Simulation summary

Hᵢ in Co₃NiRh₄Ga₈ in Pm3̄m, cubic was studied in DFT-r2SCAN, where its binding energy of one added H atom equals -0.97 eV, its volume that one added H atom takes up equals 4.5 Å³ and its change of the cell's net moment with one H atom added equals 0.15 μB.